DFT results

The (010) surface of Sr2AgGa in Amm2 (9.1 Å film) was studied in r2SCAN (remark: doubtful), where its D(E) averaged from about 0.2 eV below to about 0.2 eV above EF equals 0.737 states/eV per atom.